At the r2SCAN level, tetragonal Ti2CrIr2CuAl2 in P-4m2 shows a field gradient Vzz (Al) of 0.70 ×10²¹ V/m², a field gradient's asymmetry (Al) of 0.97, a quadrupole coupling size (Al) of 2.49 MHz and a highest NQR line (Al) of 0.663 MHz.
According to r²SCAN+rVV10, triclinic C20H14ClN in P-1 has a field gradient Vzz (N) of -9.44 ×10²¹ V/m², a field gradient's asymmetry (N) of 0.22, a quadrupole coupling size (N) of 4.67 MHz, a highest NQR line (N) of 3.75 MHz, a field gradient Vzz (Cl) of 34.1 ×10²¹ V/m² and a field gradient's asymmetry (Cl) of 0.12.
According to r²SCAN+rVV10, orthorhombic C3H5N in Pnma has a field gradient Vzz (N) of -7.70 ×10²¹ V/m², a field gradient's asymmetry (N) of 0.01, a quadrupole coupling size (N) of 3.81 MHz and a highest NQR line (N) of 2.87 MHz.
According to r2SCAN, InGa3Al in C2/m has a field gradient Vzz (In) of -3.77 ×10²¹ V/m², a field gradient's asymmetry (In) of 0.96, a quadrupole coupling size (In) of 70.3 MHz, a highest NQR line (In) of 10.8 MHz, a field gradient Vzz (Al) of -1.14 ×10²¹ V/m² and a field gradient's asymmetry (Al) of 0.27.
At the r²SCAN+U level, monoclinic Ba2Ce2O5 in C2/m shows a field gradient Vzz (Ba) of 5.49 ×10²¹ V/m², a field gradient's asymmetry (Ba) of 0.46, a quadrupole coupling size (Ba) of 31.4 MHz and a highest NQR line (Ba) of 16.2 MHz.
According to r²SCAN+rVV10, C26H38Ge2N4 in P-1 has a field gradient Vzz (Ge) of -24.0 ×10²¹ V/m², a field gradient's asymmetry (Ge) of 0.53, a quadrupole coupling size (Ge) of 114 MHz and a highest NQR line (Ge) of 18.5 MHz.
At the r²SCAN+rVV10 level, Ca11ZnSb9 in Iba2 shows a field gradient Vzz (Zn) of -1.31 ×10²¹ V/m², a field gradient's asymmetry (Zn) of 0.96, a quadrupole coupling size (Zn) of 3.86 MHz and a highest NQR line (Zn) of 1.03 MHz.
At the r2SCAN level, orthorhombic YTi2Si4 in Immm shows a field gradient Vzz (Y) of 1.65 ×10²¹ V/m², a field gradient's asymmetry (Y) of 0.27, a field gradient Vzz (Ti) of -2.47 ×10²¹ V/m², a field gradient's asymmetry (Ti) of 0.79, a quadrupole coupling size (Ti) of 14.7 MHz and a highest NQR line (Ti) of 2.95 MHz.
At the r²SCAN+U level, rhombohedral Sr6InCr(BO3)6 in R-3 shows a field gradient Vzz (Sr) of -5.36 ×10²¹ V/m², a field gradient's asymmetry (Sr) of 0.58, a quadrupole coupling size (Sr) of 39.5 MHz, a highest NQR line (Sr) of 6.41 MHz, a field gradient Vzz (In) of -3.59 ×10²¹ V/m² and a field gradient's asymmetry (In) of 0.00.
At the r²SCAN+rVV10 level, orthorhombic NaLa2CuS4 in Cmcm shows a field gradient Vzz (Na) of 0.29 ×10²¹ V/m², a field gradient's asymmetry (Na) of 0.55, a quadrupole coupling size (Na) of 0.724 MHz, a highest NQR line (Na) of 0.380 MHz, a field gradient Vzz (La) of -1.50 ×10²¹ V/m² and a field gradient's asymmetry (La) of 0.83.
At the r²SCAN+rVV10 level, tetragonal MnFeSe2 in P-4m2 shows a field gradient Vzz (Se) of -6.64 ×10²¹ V/m² and a field gradient's asymmetry (Se) of 0.95.
According to r2SCAN, monoclinic PdGe14Si17 in Pm has a field gradient Vzz (Pd) of 13.6 ×10²¹ V/m², a field gradient's asymmetry (Pd) of 0.61, a quadrupole coupling size (Pd) of 216 MHz and a highest NQR line (Pd) of 61.0 MHz.
According to r²SCAN+U, rhombohedral AcMo3(BO3)4 in R32 has a field gradient Vzz (Ac) of -12.1 ×10²¹ V/m², a field gradient's asymmetry (Ac) of 0.03, a field gradient Vzz (Mo) of 1.96 ×10²¹ V/m², a field gradient's asymmetry (Mo) of 0.84, a quadrupole coupling size (Mo) of 1.04 MHz and a highest NQR line (Mo) of 0.284 MHz.
According to r²SCAN+rVV10, trigonal Sb3SeI4Cl3 in P3m1 has a field gradient Vzz (Cl) of -12.0 ×10²¹ V/m², a field gradient's asymmetry (Cl) of 0.07, a quadrupole coupling size (Cl) of 23.8 MHz and a highest NQR line (Cl) of 11.9 MHz.
According to r2SCAN, Ca4Pd2Zn3 in C2/m has a field gradient Vzz (Pd) of 8.07 ×10²¹ V/m², a field gradient's asymmetry (Pd) of 0.52, a quadrupole coupling size (Pd) of 129 MHz and a highest NQR line (Pd) of 36.9 MHz.
At the r2SCAN level, orthorhombic ScAuGa2 in Cmcm shows a field gradient Vzz (Sc) of 0.77 ×10²¹ V/m², a field gradient's asymmetry (Sc) of 0.25, a quadrupole coupling size (Sc) of 4.12 MHz, a highest NQR line (Sc) of 0.877 MHz, a field gradient Vzz (Ga) of 2.12 ×10²¹ V/m² and a field gradient's asymmetry (Ga) of 0.40.